Task: estimate the r2SCAN+rVV10 result for Ag2SnTeS2 [Imm2].
Answer: distance to the next valence band 0.16 eV

Task: estimate the r2SCAN+rVV10 result for Rb3P [P6_3/mmc].
Answer: distance to the next valence band 0.00 eV

Task: estimate the r²SCAN result for RbZnPO4 [P2_1].
Answer: distance to the next valence band 0.06 eV

Q: What does r²SCAN give for Th3AsN3 [R-3]?
A: The distance to the next valence band is 0.00 eV.